Computed values

amorphous InGaZnO4 (cooled at 3 K/ps), In atom (bonded to 6 O; 3.14 Å from the defect) at interstitial H (charge -1; as a hydroxyl; nearest metals Ga at 2.4 Å, Ga at 2.4 Å, In at 2.6 Å, In at 2.7 Å and In at 2.9 Å) by r²SCAN (remark: such values missed their lab check, which had only other elements; a learned potential made the glass; metals trap two of the electrons, and in HSE06 such forms are almost never as stable as charge +1) → quadrupole coupling C_Q of ¹¹⁵In 183 MHz, field-gradient asymmetry η 0.35